Calculations on Cu substituting for Sc at the coincidence interface of Al$_{3}$Sc(111) with Ta-terminated WC-type TaN(0001) (solute coverage 1 atom per 0.87 nm², 1:4 coincidence cell, 0° rotation, TaN strained -1.6% and -1.6%) with r2SCAN (remark: not checked against measurements; an idealized interface, with no sites tried inside the TaN; the host has moments that may be an artifact; the conductor would break within itself first) yield an E$_{seg}$ at the TaN fracture surface vs. a bulk Al$_{3}$Sc substitutional site (negative = bound) of -0.08 eV.